1. pair of neutral Ba and Tl atoms in vacuum, zero of energy at infinitely separated atoms, lowest electronic state obtained: scalar-relativistic PBE0 (remark: not checked against measurements; lacks spin-orbit coupling, which matters here) interatomic potential at 2 Å 9.084 eV, interatomic potential at 2.2 Å 4.395 eV, interatomic potential at 2.4 Å 1.760 eV, interatomic potential at 2.6 Å 0.346 eV, interatomic potential at 2.8 Å -0.360 eV
2. isolated Rb⁰–Rb⁰ atom pair, zero of energy at infinitely separated atoms, lowest electronic state obtained: scalar-relativistic CCSD(T) (remark: not checked against measurements) interatomic potential at 3.5 Å -0.270 eV
3. an isolated pair of neutral Mn and Sb atoms, lowest electronic state found, relative to the separate atoms: scalar-relativistic PBE0 (remark: not checked against measurements) interatomic potential at 1.3 Å 46.72 eV, interatomic potential at 1.4 Å 30.46 eV, interatomic potential at 1.5 Å 19.94 eV, interatomic potential at 1.6 Å 13.03 eV, interatomic potential at 1.8 Å 4.870 eV, interatomic potential at 2 Å 1.097 eV
4. pair of neutral Al and In atoms in vacuum, zero of energy at infinitely separated atoms, lowest electronic state obtained: scalar-relativistic ωB97M-V (remark: not checked against measurements) interatomic potential at 0.2 Å 11311.9 eV, interatomic potential at 0.25 Å 6959.1 eV, interatomic potential at 0.3 Å 4615.3 eV, interatomic potential at 0.35 Å 3217.6 eV, interatomic potential at 0.4 Å 2276.7 eV, interatomic potential at 0.45 Å 1634.7 eV
5. pair of neutral Ne and Hg atoms in vacuum, zero of energy at infinitely separated atoms, lowest electronic state obtained: scalar-relativistic LDA (remark: not checked against measurements) interatomic potential at 1.2 Å 42.36 eV, interatomic potential at 1.3 Å 27.49 eV, interatomic potential at 1.4 Å 17.95 eV, interatomic potential at 1.5 Å 11.81 eV, interatomic potential at 1.6 Å 7.817 eV, interatomic potential at 1.8 Å 3.475 eV
6. an isolated pair of neutral Ni and Sb atoms, lowest electronic state found, relative to the separate atoms: scalar-relativistic PBE0 (remark: not checked against measurements) interatomic potential at 2.2 Å -1.845 eV
7. pair of neutral Ga and Ba atoms in vacuum, zero of energy at infinitely separated atoms, lowest electronic state obtained: scalar-relativistic ωB97M-V (remark: not checked against measurements) interatomic potential at 1.3 Å 59.20 eV, interatomic potential at 1.4 Å 41.01 eV, interatomic potential at 1.5 Å 28.51 eV, interatomic potential at 1.6 Å 19.88 eV, interatomic potential at 1.8 Å 9.714 eV, interatomic potential at 2 Å 4.702 eV
8. pair of neutral Ti and Y atoms in vacuum, zero of energy at infinitely separated atoms, lowest electronic state obtained: scalar-relativistic MP2 (remark: not checked against measurements; far from CCSD(T), as second order isn't enough) interatomic potential at 1.4 Å 18.70 eV, interatomic potential at 1.5 Å 10.89 eV, interatomic potential at 1.6 Å 5.788 eV
9. pair of neutral Ti and Te atoms in vacuum, zero of energy at infinitely separated atoms, lowest electronic state obtained: scalar-relativistic LDA (remark: not checked against measurements) interatomic potential at 2 Å -2.750 eV, interatomic potential at 2.2 Å -4.540 eV
10. pair of neutral Ge and Sr atoms in vacuum, zero of energy at infinitely separated atoms, lowest electronic state obtained: scalar-relativistic CCSD(T) (remark: not checked against measurements) interatomic potential at 0.9 Å 227.2 eV, interatomic potential at 1 Å 149.4 eV, interatomic potential at 1.1 Å 100.1 eV, interatomic potential at 1.2 Å 67.51 eV, interatomic potential at 1.3 Å 45.71 eV, interatomic potential at 1.4 Å 31.09 eV
11. pair of neutral Kr and Ru atoms in vacuum, zero of energy at infinitely separated atoms, lowest electronic state obtained: scalar-relativistic LDA (remark: not checked against measurements) interatomic potential at 1.4 Å 30.42 eV, interatomic potential at 1.5 Å 19.50 eV, interatomic potential at 1.6 Å 12.41 eV, interatomic potential at 1.8 Å 4.569 eV, interatomic potential at 2 Å 1.357 eV, interatomic potential at 2.2 Å 0.192 eV
12. pair of neutral Co and Tc atoms in vacuum, zero of energy at infinitely separated atoms, lowest electronic state obtained: scalar-relativistic r²SCAN (remark: not checked against measurements; r2SCAN's free Co atom has a configuration that isn't the lowest in CCSD(T); r2SCAN's free Tc atom has a configuration that isn't the lowest in CCSD(T)) interatomic potential at 0.9 Å 173.0 eV, interatomic potential at 1 Å 102.2 eV, interatomic potential at 1.1 Å 60.01 eV, interatomic potential at 1.2 Å 34.56 eV, interatomic potential at 1.3 Å 19.26 eV, interatomic potential at 1.4 Å 10.36 eV
13. pair of neutral Cr and Hf atoms in vacuum, zero of energy at infinitely separated atoms, lowest electronic state obtained: scalar-relativistic r²SCAN (remark: not checked against measurements; lacks spin-orbit coupling, which matters here) interatomic potential at 1.6 Å 3.353 eV, interatomic potential at 1.8 Å 0.073 eV, interatomic potential at 2 Å -0.748 eV
14. pair of neutral Sc and Cu atoms in vacuum, zero of energy at infinitely separated atoms, lowest electronic state obtained: scalar-relativistic LDA (remark: not checked against measurements) interatomic potential at 0.5 Å 1092.9 eV, interatomic potential at 0.6 Å 562.7 eV, interatomic potential at 0.7 Å 311.1 eV, interatomic potential at 0.8 Å 183.6 eV, interatomic potential at 0.9 Å 112.6 eV, interatomic potential at 1 Å 69.60 eV
15. pair of neutral Ti and Se atoms in vacuum, zero of energy at infinitely separated atoms, lowest electronic state obtained: scalar-relativistic LDA (remark: not checked against measurements) interatomic potential at 2 Å -5.413 eV
16. an isolated pair of neutral N and Pt atoms, lowest electronic state found, relative to the separate atoms: scalar-relativistic CCSD(T) (remark: not checked against measurements) interatomic potential at 0.5 Å 833.4 eV, interatomic potential at 0.6 Å 458.4 eV, interatomic potential at 0.7 Å 253.4 eV
17. pair of neutral Fe and Tc atoms in vacuum, zero of energy at infinitely separated atoms, lowest electronic state obtained: scalar-relativistic CCSD(T) (remark: not checked against measurements) interatomic potential at 1.3 Å 18.27 eV, interatomic potential at 1.4 Å 9.449 eV, interatomic potential at 1.6 Å 2.116 eV
18. an isolated pair of neutral Rb and Tc atoms, lowest electronic state found, relative to the separate atoms: scalar-relativistic LDA (remark: not checked against measurements) interatomic potential at 0.8 Å 480.8 eV, interatomic potential at 0.9 Å 302.6 eV, interatomic potential at 1 Å 190.9 eV, interatomic potential at 1.1 Å 120.9 eV, interatomic potential at 1.2 Å 77.20 eV, interatomic potential at 1.3 Å 49.79 eV
19. an isolated pair of neutral La and Os atoms, lowest electronic state found, relative to the separate atoms: scalar-relativistic MP2 (remark: not checked against measurements; lacks spin-orbit coupling, which matters here) interatomic potential at 1.1 Å 192.4 eV, interatomic potential at 1.2 Å 116.7 eV, interatomic potential at 1.3 Å 69.52 eV, interatomic potential at 1.4 Å 39.78 eV
20. an isolated pair of neutral Fe and Tl atoms, lowest electronic state found, relative to the separate atoms: scalar-relativistic CCSD(T) (remark: not checked against measurements; less sure, as one determinant describes the pair poorly) interatomic potential at 0.9 Å 286.5 eV
21. an isolated pair of neutral Br and Hg atoms, lowest electronic state found, relative to the separate atoms: scalar-relativistic Hartree-Fock (remark: not checked against measurements) interatomic potential at 0.35 Å 9589.2 eV, interatomic potential at 0.4 Å 6622.0 eV, interatomic potential at 0.45 Å 4675.2 eV, interatomic potential at 0.5 Å 3326.4 eV, interatomic potential at 0.6 Å 1775.0 eV, interatomic potential at 0.7 Å 1029.4 eV
22. pair of neutral Ga and Pb atoms in vacuum, zero of energy at infinitely separated atoms, lowest electronic state obtained: scalar-relativistic LDA (remark: not checked against measurements) interatomic potential at 0.8 Å 549.7 eV, interatomic potential at 0.9 Å 338.8 eV, interatomic potential at 1 Å 210.5 eV
23. pair of neutral Cd and Au atoms in vacuum, zero of energy at infinitely separated atoms, lowest electronic state obtained: scalar-relativistic LDA (remark: not checked against measurements) interatomic potential at 0.4 Å 8332.4 eV, interatomic potential at 0.45 Å 5798.8 eV, interatomic potential at 0.5 Å 4166.1 eV, interatomic potential at 0.6 Å 2306.2 eV, interatomic potential at 0.7 Å 1326.1 eV, interatomic potential at 0.8 Å 781.7 eV
24. pair of neutral Ar and Pt atoms in vacuum, zero of energy at infinitely separated atoms, lowest electronic state obtained: scalar-relativistic CCSD(T) (remark: not checked against measurements; lacks spin-orbit coupling, which matters here) interatomic potential at 1 Å 142.2 eV, interatomic potential at 1.1 Å 89.78 eV, interatomic potential at 1.2 Å 57.37 eV, interatomic potential at 1.3 Å 36.67 eV, interatomic potential at 1.4 Å 23.21 eV, interatomic potential at 1.5 Å 14.41 eV